DFT results

- tetragonal ScMnPt₆ [No. 123]: DFT-r2SCAN permittivity at 633 nm (ε1) 8.0, permittivity at 633 nm (ε2) 27
- orthorhombic Au₂Zn₂Al [No. 36]: DFT-r2SCAN plasma frequency 5.77 eV, rms Fermi velocity 10.1 ×10⁵ m/s, resistivity times mean free path 16.3 ×10⁻¹⁶ Ω m², lowest plasma frequency 4.12 eV, highest plasma frequency 7.55 eV, resistivity times mean free path along best axis 10.1 ×10⁻¹⁶ Ω m²
- monoclinic CaAg₂MgF₆ [No. 14]: DFT-r2SCAN electron density of states mass 0.52 m_e, effective density of conduction states at 300 K 9.4e+18 per cm³, distance to the next conduction band 2.14 eV, hole mass 19 m_e, hole density of states mass 20 m_e, effective density of valence states at 300 K 2.2e+21 per cm³
- triclinic Ta₃Nb₃Au [No. 2]: DFT-r2SCAN electrons per atom (filled shells, Ta 5d) 4.0, band centre from the Fermi level (filled shells, Ta 5d) -1.89 eV, electrons per atom (filled shells, Nb 4d) 4.3, band centre from the Fermi level (filled shells, Nb 4d) -1.81 eV, electrons per atom (filled shells, Au 5d) 9.4, band centre from the Fermi level (filled shells, Au 5d) -5.60 eV